First-principles data

[PBEsol] Ag₃Sn, (100)-oriented film, ~9 Å thick ({11-20} of the parent hexagonal lattice): electron work function = 4.3 eV
[HSE06] VW5Mo6 (Immm), (001) surface, 19.9 Å film: electron work function = 4.7 eV
[r2SCAN] ScTe₃, neutral missing Te atom (6-fold site) in a sheet, 32-atom host supercell (remark: doubtful): electron work function = 4.9 eV
[HSEsol] tetragonal Au₈Al (No. 139), (101) surface plane, film 10.8 angstroms in thickness: electron work function = 5.1 eV